Computed values

oxygen in Al48N48 by HSE (32% exact exchange) with Kumagai-Oba charge correction → depth of the (+/−) level 0.651 eV, effective electron correlation energy U -0.374 eV, photoionisation energy 2.41 eV
carbon in Al36Ga12N48 by VASP (PBEsol, Makov-Payne) → depth of the (+/−) level 0.363 eV, photoionisation energy 1.96 eV
sulfur in Al43In5N48 by our DFT code (r²SCAN, Freysoldt) → depth of the (+/−) level -0.188 eV, photoionisation energy 0.762 eV
germanium-doped Al38Ga9B1N48 subjected to −2% strain by VASP (PBEsol, Makov-Payne) → depth of the (+/−) level -0.00838 eV, effective electron correlation energy U 0.125 eV, photoionisation energy 1.15 eV
carbon-doped Al46In2N48 subjected to +2% strain by our DFT code (r²SCAN, Freysoldt) → depth of the (+/−) level 1.21 eV, effective electron correlation energy U 0.860 eV
carbon-doped Al22Ga22In4N48 subjected to −1% strain by VASP (PBEsol, Makov-Payne) → depth of the (+/−) level -0.458 eV, effective electron correlation energy U 0.989 eV, photoionisation energy 0.213 eV
tin-doped Al30Ga16B2N48 subjected to +1% strain by VASP (PBEsol, Makov-Payne) → depth of the (+/−) level -0.307 eV, effective electron correlation energy U 0.718 eV
germanium-doped Al18Ga30N48 subjected to +1% strain by VASP (PBEsol, Makov-Payne) → depth of the (+/−) level -0.835 eV, photoionisation energy 0.495 eV
carbon in Al37Ga4In4B3N48 by VASP (PBEsol, Makov-Payne) → depth of the (+/−) level 0.334 eV, effective electron correlation energy U 0.351 eV
carbon-doped Al32Ga16N48 subjected to −2% strain by VASP (PBEsol, Makov-Payne) → depth of the (+/−) level 0.291 eV, photoionisation energy 1.83 eV
tin in Al26Ga22N48 by VASP (PBEsol, Makov-Payne) → depth of the (+/−) level -0.227 eV, effective electron correlation energy U 0.541 eV
selenium in Al39Ga4In5N48 by VASP (PBEsol, Makov-Payne) → depth of the (+/−) level -0.188 eV, photoionisation energy 0.588 eV
tin-doped Al24Ga20B4N48 subjected to −1% strain by VASP (PBEsol, Makov-Payne) → depth of the (+/−) level 0.0401 eV, photoionisation energy 0.735 eV
C in Al14Ga31In3N48 at −0.8% strain by our DFT code (r²SCAN, Freysoldt) → depth of the (+/−) level -0.109 eV, effective electron correlation energy U 0.325 eV, photoionisation energy 0.995 eV
Sn in Al26Ga20B2N48 at −1% strain by VASP (PBEsol, Makov-Payne) → depth of the (+/−) level -0.289 eV, photoionisation energy 0.660 eV
tin-doped Al28Ga20N48 subjected to +1% strain by our DFT code (r²SCAN, Freysoldt) → depth of the (+/−) level -0.100 eV, effective electron correlation energy U 0.291 eV